Computed values

Sc2Se3 (P-3m1), sheet, 3 layers
functional: HSE06+D3
⟨dNN⟩: 2.646 Å
thickness between the outermost atoms: 25.54 Å
average layer-to-layer distance: 9.655 Å

Rh₃PtAl₄ (P4/mmm), (110)-oriented surface, 8.3 Å thick film
functional: r²SCAN+SOC
density of states within about 0.2 eV of the Fermi energy: 0.395 states/eV per atom

ZrS₃ (P2₁/m), cobalt dopant on a sulfur site (site 1 of 3), substitution level 1/24
functional: r²SCAN+rVV10
ΔE_sub: 1.8 eV

HfAuIn (I4/mmm), (110)-oriented surface, 4.8 Å thick film
functional: HSE12
density of states within about 0.2 eV of the Fermi energy: 0.540 states/eV per atom

MgSc₄PdCu₂ (R3̄m), (112̄0)-oriented surface, 4.7 Å thick film
functional: r2SCAN
density of states within about 0.2 eV of the Fermi energy: 0.937 states/eV per atom

layered LiMoO₂ (R3̄m), (101̄0)-oriented surface, 8.0 Å thick film
functional: SOGGA
remark: doubtful: the cells may differ in a second way, such as a distortion that only some of them made, so their differences needn't come from the stated change
density of states within about 0.2 eV of the Fermi energy: 0.315 states/eV per atom

TiAl3-type Pd₃In, scandium dopant on a palladium site (site 2 of 2), substitution level 1/24
functional: HISS
density of states within about 0.4 eV of the Fermi energy: 0.258 states/eV per atom

Ag₂In₃Bi (Fmm2)
functional: r2SCAN
density of states within about 0.2 eV of the Fermi energy: 0.415 states/eV per atom

ZnTe (Pmmn), (010)-oriented surface, 6.6 Å thick film
functional: GLLB-SC
calculated energy gap: 2.8 eV
observed: bulk ZnTe (cubic, F-43m): band gap 2.25 eV (300 K)

Y₃AlSe₂, thin film exposing the (001) face, roughly 13 angstroms thick, using the ordered phase's crystallographic axes, outermost yttrium atoms replaced by lutetium
functional: HSE06
electron work function: 2.8 eV

KLiZnTe₂ (I4̄m2)
functional: r2SCAN
lattice parameter a: 4.385 Å
unit-cell parameter c: 14.93 Å

NbWS₃Se (P3m1)
functional: BEEF-vdW
E_form: -0.9 eV atom⁻¹

PtPdSi (Pnma), neutral missing palladium atom, 24-atom cell, chemical potentials of the pure elements
functional: r2SCAN
formation energy E_f: 1.4 eV

LiBa₂AgP₂ (P6̄m2), palladium dopant on a lithium site, substitution level 1/4
functional: r²SCAN+rVV10
ΔE_sub: 0.6 eV

FeB-type HfSi (Pnma), (001) surface, 10.4 Å film
functional: rev-vdW-DF2
density of states within about 0.2 eV of the Fermi energy: 0.617 states/eV per atom

orthorhombic Cu₃Ge, (001)-oriented surface, 4.5 Å thick film
functional: vdW-DF3-opt1
electron work function: 4.9 eV
observed: Cu3Ge (Pmmn): work function 4.47 eV (epitaxial film on sapphire, average value, Kelvin probe force microscopy)

Rb2ReCl6 (Fm-3m), (111) surface, 23.0 Å film
functional: PBEsol
remark: not the ground state
largest local spin magnetic moment μ_spin: 1.916 Bohr magnetons

Tl₂Au₄S₃ (Pmmn), lead dopant on a gold site (site 2 of 2), substitution level 1/16
functional: r²SCAN+rVV10
ΔE_sub: 0.8 eV

AgGaSO (I212121)
functional: LDA
remark: doubtful: it includes the strain energy of another functional's geometry
mixing enthalpy with respect to I4̄2d AgGaS₂ and I4̄2d AgGaO₂: 20.40 meV/atom

Ga₂NP (Cm)
functional: HSE06
E_form: -0.3 eV atom⁻¹

Ge₆SiC (Cm), (010)-oriented surface, 5.6 Å thick film
functional: PBEsol
electron work function: 4.8 eV

Pb₃CdTe₄ (R3̄m), (112̄0)-oriented surface, 4.5 Å thick film
functional: PBEsol
valence band maximum below the vacuum level: 4.9 eV

CaAl2Si2 (P63/mmc), Ge substituting for Si, 1 in 12
functional: HISS
density of states within about 0.4 eV of the Fermi energy: 0.074 states/eV per atom

LuPdPb (P6̄2m)
functional: SevenNet-l3i5 (machine-learned potential)
C44: 25.91 GPa
highest Γ-point phonon frequency of the simulation cell: 136.7 cm^-1
Poisson's ratio (Voigt–Reuss–Hill average): 0.391
aggregate compressional wave velocity VP: 3.042 km s⁻¹
polycrystalline shear wave velocity: 1.289 km s⁻¹
Debye temperature from elastic wave velocities: 154.1 K

ordered In₁.₅Ga₀.₅S₂Te (Cm), nitrogen dopant on a sulfur site (site 4 of 4), substitution level 1/12
functional: HSE06
ΔE_sub: 3.5 eV

HfFeGe (I4/mmm), (100) surface, 5.6 Å film
functional: PET-OMat-S (machine-learned potential)
surface energy γ: 1.9 J m⁻²

KLaSiSe₄ (P2₁), bismuth dopant on a silicon site, substitution level 1/4
functional: PBEsol
ΔE_sub: 2.5 eV

CoTe (P4/nmm), sheet, 4 layers
functional: PBEsol+DMFT
long-time d-shell moment in the paramagnet (maximum over sites): 0.253 Bohr magnetons
largest instantaneous d-electron local moment: 1.455 Bohr magnetons
m*/m_band: 1.399

Mo₂C (Pnnm), (001)-oriented surface, 10.5 Å thick film
functional: r2SCAN
calculated energy gap: 0.0 eV
observed: bulk Mo2C (phase not stated): band gap 0 eV (a metal, no gap)

La₃RhAu (Cmcm)
functional: r2SCAN
calculated energy gap: 0.0 eV

Hf2PdH2 (I4/mmm), (101) surface, 9.2 Å film
functional: PBEsol
surface energy γ: 2.1 J m⁻²

NiCu₂Al (I4̄m2)
functional: EAM (force field)
C44: 47.26 GPa
Poisson's ratio (Voigt–Reuss–Hill average): 0.367
aggregate compressional wave velocity VP: 3.917 km s⁻¹
polycrystalline shear wave velocity: 1.793 km s⁻¹
Debye temperature from elastic wave velocities: 256.2 K